[r2SCAN+D3(BJ)] stannite Cu2CdGeTe4 (remark: doubtful: it includes the strain energy of another functional's geometry): E_f = -0.20 eV/atom
[HSE06] Hf2ZnGa (Amm2) (remark: doubtful: it includes the strain energy of another functional's geometry): E_f = -0.37 eV/atom
[HSE06] CuInGeO4 (I-4): E_f = -1.29 eV/atom
[r2SCAN] Mg4ZnSn (P4/mmm): E_f = -0.08 eV/atom